DFT results

r2SCAN run on PtCeSi (space group I41md), (100) facet, 4.1-Å-thick slab finished: average DOS within approximately ±0.2 eV of the Fermi level = 2.244 states/eV per atom
PBEsol run on RbTl2InBr4 (space group P2/m), Pb substituting for Tl (site 1 of 2), 1 in 8 finished: energy of substitution = 1.28 eV
PBEsol run on Rh2Ti2La (space group I4/mmm), neutral Ti on the La site, 25 atoms per supercell, pure elements as reference (remark: doubtful: a missing or small moment may come from starting with too little spin, or none) finished: energy of formation = 2.03 eV
HSE06+D3(BJ) run on ordered In0.375Ga0.625Te0.125Se0.875 (space group P3m1), Hg replacing Ga (site 3 of 5), 1-in-15 replacement finished: calculated energy gap between occupied and unoccupied states = 0.000 eV
r2SCAN run on SnPbMg2Te4 (space group P2/m) finished: atomic volume = 30.1 Å³ per atom
PET-OMat-S (machine-learned potential) run on Hg2SiS4 (space group I-42m), (101) surface, 10.1 Å film finished: γ_surf = 0.09 J/m²
r2SCAN run on AgCuTeO (space group P4/nmm), (100) surface, 5.6 Å film (remark: doubtful) finished: average DOS within approximately ±0.2 eV of the Fermi level = 0.665 states/eV per atom
MACE-MPA-0 (machine-learned potential) run on Rh2HfY2 (space group P4/mbm), (100) facet, 10.4-Å-thick slab finished: γ_surf = 1.38 J/m²
DD-RSH-CAM run on ordered Mg0.5Zn0.5S (space group Pmn21), Cd replacing Zn, 1-in-16 replacement finished: calculated widest gap in the density of states around EF = 4.680 eV, calculated energy gap between occupied and unoccupied states = 4.680 eV
r2SCAN+SOC run on Al4PtGe (space group P4/mmm) finished: average DOS within approximately ±0.2 eV of the Fermi level = 0.198 states/eV per atom
PBEsol run on MnTeMoO6, Cl substituting for O (3-fold site) in a sheet, 1 in 24 (remark: not the ground state) finished: unit-cell parameter a = 5.113 angstrom, b-axis lattice constant = 5.360 angstrom, thickness between the outermost atoms = 7.899 angstrom, ΔA_atom/A_atom = 2.599 %
r2SCAN run on Pb5SSe2Te2 (space group Fmm2), Sb substituting for Te (site 1 of 2), 1 in 6 finished: unit-cell parameter a = 6.264 angstrom, b-axis lattice constant = 6.266 angstrom, lattice parameter c = 32.03 angstrom, mean dopant–neighbour distance over the 6 closest atoms = 3.176 angstrom, volume change per atom = -0.534 %
PBEsol+SOC run on LiRaFeF6 (space group P312) finished: largest single-site spin moment (m_max) = 4.140 μ_B, max. abs. orbital moment on a single atom = 0.013 μ_B
r2SCAN run on monoclinic Gd2O3 (space group C2/m), La substituting for Gd (site 2 of 3), 1 in 12 (remark: doubtful: it includes the strain energy of another functional's geometry) finished: energy of substitution = 0.13 eV
r2SCAN+D3(BJ) run on Ca4AsS2Cl (space group I4/mmm), Si replacing As, 1-in-4 replacement finished: calculated widest gap in the density of states around EF = 0.537 eV, calculated energy gap between occupied and unoccupied states = 0.354 eV
RS-DDH run on AgNaC2 (space group P4/mmm), neutral Ag on the Na site, 32-atom supercell finished: calculated widest gap in the density of states around EF = 2.347 eV, calculated energy gap between occupied and unoccupied states = 2.347 eV
PBEsol run on HPbOI (space group Pnma), (010) facet, 8.3-Å-thick slab finished: IP = 5.34 eV
mBEEF run on layered RhLiO2 (space group R-3m), Mg replacing Li, 1-in-13 replacement (remark: doubtful: the moment doesn't fit the electron count, so bands are partly filled on this k-mesh) finished: total spin moment per cell = 0.852 μ_B, largest single-site spin moment (m_max) = 0.087 μ_B
LDA run on CdSnTe2 (space group P4/mmm) finished: average DOS within approximately ±0.4 eV of the Fermi level = 0.264 states/eV per atom
PET-OMAD-S (machine-learned potential) run on La2Pd6Zn (space group P-3m1) finished: B0 = 106 GPa
HSE06 run on CrInO3 (space group R-3), neutral H at an interstitial site, 40-atom supercell finished: calculated widest gap in the density of states around EF = 1.123 eV, calculated energy gap between occupied and unoccupied states = 1.011 eV, total spin moment per cell = 25 μ_B, largest single-site spin moment (m_max) = 3.630 μ_B
r2SCAN run on ZrAgKF6 (space group P312), neutral interstitial K, 27 atoms per supercell, pure elements as reference finished: energy of formation = -2.12 eV
HSE06 run on CaTaNO2 (space group I4/mcm), neutral Ca-on-Ta antisite, 40-atom cell finished: calculated widest gap in the density of states around EF = 2.683 eV, calculated energy gap between occupied and unoccupied states = 0.000 eV [expt.: undoped CaTaNO2 (perovskite, Pnma): optical gap = 2.4 eV (powder, 298 K, diffuse reflectance onset)]
PBEsol+DMFT run on Co2AgAl4 (space group R3m), Fe substituting for Co (3-fold site), 1 in 8 finished: largest lasting magnetic moment of any d shell in the paramagnetic regime = 2.169 μ_B, largest instantaneous d-shell moment m_inst = 2.491 μ_B
r2SCAN run on RuTiO3 (space group R-3), neutral missing Ti atom, 40-atom supercell finished: total spin moment per cell = 2 μ_B, largest single-site spin moment (m_max) = 0.728 μ_B
r2SCAN run on LaIn3Bi2 (space group C2/c), (001) surface, 18.4 Å film finished: average DOS within approximately ±0.2 eV of the Fermi level = 0.387 states/eV per atom
PET-OMat-S (machine-learned potential) run on GaNi2La2 (space group P4/mbm) finished: elastic stiffness constant C11 = 45.91 GPa, elastic stiffness constant C12 = 79.88 GPa, elastic stiffness constant C13 = 62.67 GPa, elastic stiffness constant C33 = 102.7 GPa, elastic stiffness constant C44 = 30.81 GPa
r2SCAN+SOC run on Ti2Co3Ge (space group P63/mmc) finished: average DOS within approximately ±0.4 eV of the Fermi level = 1.041 states/eV per atom
PBEsol+D3(BJ) run on Sn3TeSeS4, two-dimensional crystal finished: mixing energy relative to isostructural Sn3Se2S4 and Sn3Te2S4 sheets = 3.462 meV per atom
PET-MAD-S 1.6+D3(BJ) (machine-learned potential) run on ordered Cd0.8Hg0.2Se0.2Te0.8 (space group Imm2) finished: atomic volume = 33.3 Å³ per atom
HSE06 run on IrZr6Sb2 (space group P31m), neutral interstitial Zr, 27-atom supercell finished: average DOS within approximately ±0.4 eV of the Fermi level = 0.557 states/eV per atom
PBEsol run on Ir4Fe5 (space group I4/mmm) finished: magnetic moment per atom = 0.89 μB/atom